When Ga2SSe2 (P-3m1) is calculated with HSE12, the computed band-gap energy is 0.70 eV.
We ran HSE06 on HgCd4STe4 (R3m, No. 160) and found that its volume per atom is 33.3 Å^3/atom.
When Cu2SrO2 (I41/amd, No. 141) is calculated with GLLB-SC, the computed band-gap energy is 3.38 eV. Measurements on it find a band gap of 3.3 eV (tetragonal, direct).
We ran N12 on GdSb2O4Cl (P4/mmm, No. 123) and found that its lowest Γ-point phonon frequency excluding acoustic modes (imaginary reported as negative) is 64.88 1/cm.
We ran PBEsol on ZrBi2PbO6 (R3, No. 146) and found that its volume per atom is 15.6 Å^3/atom.
We ran rev-vdW-DF2 on Ge4SiC5 (R3m) and found that its volume per atom is 12.7 Å^3/atom.
We ran OFR2 on Pd7In (I4/mmm) (at 7.5 GPa) and found that its density of electronic states g(E) within roughly 0.2 eV on either side of the Fermi level is 1.185 states/eV per atom.
When HoIr3Cu2 (P6/mmm) (on the lattice of HoCo3Cu2) is calculated with HSE06, the total magnetic moment per atom is 0.41 μB per atom.
We ran PET-OMAD-S (machine-learned potential) on ScSnN2 (P4/mmm) and found that its volume per atom is 12.4 Å^3/atom.
We ran PBEsol on TaSc2C2 (C2/c, No. 15) ((001) in-plane biaxial strain of -3%, no out-of-plane cell relaxation) and found that its density of electronic states g(E) within roughly 0.2 eV on either side of the Fermi level is 0.389 states/eV per atom, its elastic strain energy is 31.41 meV per atom and its mean in-plane stress σ∥ (positive = tensile) is -12.70 GPa.
We ran r2SCAN on Al3Rh4Mg (I4/mmm, No. 139) and found that its calculated density is 7.973 g cm⁻³, its ⟨dNN⟩ is 2.580 Å, its length of lattice vector a is 5.997 Å and its lattice constant c is 11.97 Å.
We ran LDA on Sn2NbS6 (C2/m, No. 12) (uniaxial [001] strain of +3%) and found that its density of electronic states g(E) within roughly 0.2 eV on either side of the Fermi level is 0.216 states/eV per atom.
We ran LDA on Ru2LuBP (Cmcm, No. 63) and found that its density of electronic states g(E) within roughly 0.2 eV on either side of the Fermi level is 0.441 states/eV per atom.
When Al2ScSiNO (R-3m, No. 166) is calculated with HSE06, the computed band-gap energy is 0.00 eV.
When Cu2Ni5Ru (P-6m2, No. 187) is calculated with SOGGA, the density of electronic states g(E) within roughly 0.2 eV on either side of the Fermi level is 1.633 states/eV per atom, the spin polarisation near the Fermi level is -62.94 % and the maximum local spin moment is 0.645 μ_B.
When RbLiIrF6 (P312) is calculated with r2SCAN (remark: doubtful: the run may have ended in a false, metastable or unconverged electronic or spin state), the lowest Γ-point phonon frequency excluding acoustic modes (imaginary reported as negative) is -669.0 1/cm.
When InS (Pnnm) (+3% shear strain between [010] and [001]) is calculated with GLLB-SC, the CBM effective mass is 0.39 m₀. Experimentally, unstrained InS (orthorhombic, Pnnm) has an electron mass of 0.4 m_e.
We ran DD-PBE0 on InSbCl6 (C2/m, No. 12) and found that its computed band-gap energy is 2.73 eV.
We ran HSE06 on SiC (P3m1, No. 156) (uniaxial [1-100] strain of +1%) and found that its length of lattice vector a is 3.093 Å, its lattice constant c is 12.55 Å, its calculated density is 3.221 g cm⁻³, its ⟨dNN⟩ is 1.884 Å, its distance from carbon to the closest atom in its first coordination shell is 1.883 Å and its longest C–neighbour distance in the first coordination sphere is 1.892 Å. Experimentally, unstrained SiC (phase not stated) has a density of 3.18 g/cm³ (ceramic, sintered).
We ran HSE06 on ZnAuLaSb2 (P3m1, No. 156) and found that its computed smallest valence-to-conduction band gap at the same k-point is 0.198 eV.
We ran vdW-DF on SnH3Cl (Cmc21, No. 36) and found that its computed band-gap energy is 4.18 eV.
When Ga2Rh4CrAl (P4/mmm, No. 123) (at a pressure of 9 GPa) is calculated with PBEsol, the density of electronic states g(E) within roughly 0.4 eV on either side of the Fermi level is 0.537 states/eV per atom and the maximum local spin moment is 2.640 μ_B.
We ran HSE06 on SnGeSTe (Pm, No. 6) (uniaxial [010] strain of -3%) and found that its CBM effective mass is 0.29 m₀.
We ran r2SCAN on CuAgPS4 (I-4, No. 82) (under biaxial strain of +0.75% in the (001) plane) (remark: doubtful: the average over energy may be far from the value at the Fermi level itself, and can even change the other way) and found that its density of electronic states g(E) within roughly 0.2 eV on either side of the Fermi level is 0.624 states/eV per atom.
We ran MACE-MPA-0 (machine-learned potential) on AlPtCo5W (Amm2, No. 38) (remark: without LO-TO splitting) and found that its highest phonon wavenumber at q = 0 (without LO–TO splitting) is 322 1/cm.
We ran PET-OMat-S+D3(BJ) (machine-learned potential) on Zn3Cd2S2Te3 (R3m, No. 160) (under biaxial strain of -1% in the (0001) plane) and found that its elastic strain energy is 1.385 meV per atom and its mean in-plane stress σ∥ (positive = tensile) is -0.860 GPa.
We ran r2SCAN+rVV10 on Ge3Si6C5 (R3m, No. 160) (at a pressure of 3 GPa) and found that its change in cell volume is -2.457 %.
We ran r2SCAN on Hf2WZr2C5 (R-3m, No. 166) (lattice fixed to that of Zr2WTi2C5) and found that its computed band-gap energy is 0.00 eV.
When Al3Lu9SO2 (P-3m1, No. 164) is calculated with AM05, the density of electronic states g(E) within roughly 0.4 eV on either side of the Fermi level is 0.630 states/eV per atom.
When Zn2CdMgO4 (P3m1, No. 156) is calculated with r2SCAN, the length of lattice vector a is 3.317 Å, the lattice constant c is 10.84 Å, the calculated density is 5.328 g cm⁻³ and the ⟨dNN⟩ is 1.991 Å.
We ran r2SCAN on MgAu2Gd (Fm-3m, No. 225) (remark: without LO-TO splitting) and found that its highest phonon wavenumber at q = 0 (without LO–TO splitting) is 193 1/cm.
When Sn2C9Si5 (R3m, No. 160) is calculated with PET-OMat-S (machine-learned potential), the volume per atom is 11.6 Å^3/atom.